compound, symmetry, system, functional, mean outward shift of the defect site's first shell of neighbours [Å], largest shift of a host atom [Å]
Al4Cu4WTa3, Cm, "neutral V_Ta center (next to 5 Al, 7 Cu, 3 Ta and 1 W), cell size N_atoms = 36", r2SCAN, 0.003, 0.060
Mo2TiGe6, C222, "neutral V_Mo center, cell size N_atoms = 36", r2SCAN, -0.060, 0.139